RPBE//r2SCAN+rVV10 gives the clean Al(111) surface after uptake of 4.8 Cl atoms/nm² (simulation cell with a 0.83 nm² cross-section parallel to the surface) (remark: a rebuilt layer, which a real surface needn't reach; r2SCAN+rVV10 missed its lab check on level shifts) an electron work function of 5.05 eV and a modification-induced work function change, ΔΦ of 1.03 eV.
ωB97M-V//ωB97X-D3(BJ) predicts that the gas-phase reaction Al(CH3CH(CH3)O)(CH3)2 + Si(O)(OSiH3)3 → Al(CH3C(CH3)O)(CH3)2 + Si(OH)(OSiH3)3 (second reactant: a molecular model of a non-bridging oxygen, which is an Si-O radical; surface modeled: silica) (remark: not checked against measurements; the pair has a much lower bound form, so the molecule may stay on the site instead) has a heat of reaction ΔH at 298 K of -121.9 kJ/mol, a free enthalpy of reaction Δ$_{r}$G at 100 °C and 1 bar of -121.1 kJ/mol, a free enthalpy of reaction Δ$_{r}$G at 200 °C and 1 bar of -121.5 kJ/mol, a free enthalpy of reaction Δ$_{r}$G at 300 °C and 1 bar of -122.2 kJ/mol and a free enthalpy of reaction Δ$_{r}$G at 400 °C and 1 bar of -123.1 kJ/mol.
LAK on r2SCAN geometries predicts that an O atom (bonded to 2 In, 1 Ga and 1 Zn; 3.03 Å from the defect) at an O vacancy holding two H (charge 0; as two H on metals; the missing O was bonded to 1 In, 1 Ga and 2 Zn; nearest metals In at 1.9 Å, Zn at 2.4 Å, Zn at 2.4 Å, Ga at 2.7 Å and Zn at 3.4 Å) in amorphous In-Ga-Zn oxide (In:Ga:Zn = 1:1:2) (remark: such values missed their lab check; a learned potential made the glass; includes a lasting rearrangement of the glass) has a C_Q(¹⁷O) of -3.59 MHz.
LAK predicts that CaCdPb in P-62m (r2SCAN structure) has an a-axis ρ₀λ figure of merit in the constant-mean-free-path approximation of 68.3 ×10⁻¹⁶ Ω m², a (ρ₀λ)_c, constant mean free path of 87.2 ×10⁻¹⁶ Ω m² and a ρλ (constant λ, from direction-averaged σ) of 73.6 ×10⁻¹⁶ Ω m².